Within r2SCAN+U, Ni4In2RhSbO12 (space group R3) (remark: the magnetic order is undecided) is found to have a largest atomic moment of 1.67 μB, a magnetisation of 0.32 T and a size of the spin polarisation at Fermi level of 100 %.
Within r2SCANh, AgMgGe22O46 (space group P2/m) is found to have a calculated band gap of 2.02 eV.
Within r²SCAN, the (10-11) surface of Nb3Mo2Si3C (space group P63/mcm) is found to have a work function of 4.11 eV.
Within r²SCAN, the (001) surface plane of Hf4N5 (space group I4/m) is found to have a work function of 2.75 eV.
Within r2SCAN+rVV10, Rb4AsCl3 (space group P2_1) is found to have a density of 3.13 g/cm³, an energy above competing phases of 29 meV/atom and a cohesive energy of 3.12 eV/atom.
Within r²SCAN, the (001) surface of TaZn2Ga (space group I4/mmm) is found to have a surface energy of 1.57 J/m².
Ge15Se2 (space group P-3m1) was studied in r2SCAN+rVV10, where its calculated band gap equals 0.37 eV.
Within r2SCAN+rVV10, Hg2Mo2O7 (space group P-1) is found to have a net moment of 0.00 μB per atom.
Within DD-RSH-CAM with spin-orbit coupling, HgVO3 (space group P-1) is found to have a calculated band gap of 3.23 eV.
yttrium tantalate (space group I4_1/amd) was studied in r²SCAN, where its net moment equals 0.00 μB per atom.
Within r2SCAN+U, Cs2KCrF6 (space group Fm-3m) is found to have an energy of formation of -3.15 eV per atom.
Cd14SnSe16 (space group Cm) was studied in r2SCAN+rVV10, where its bulk modulus equals 43 GPa.
KSc3S5 (space group P2_1/m) was studied in r2SCAN+rVV10, where its energy of formation equals -2.15 eV per atom.
Within r²SCAN, Ba2Au3Zn (space group P6/mmm) is found to have an energy of formation of -0.71 eV per atom.
Sc10Pt4Cu3Ag3Sn6Sb4 (space group P2) was studied in HSE, where its calculated band gap equals 0.00 eV.
Within r²SCAN, LaTaNi2Si2 (space group P63/mmc) is found to have a bulk modulus of 138 GPa.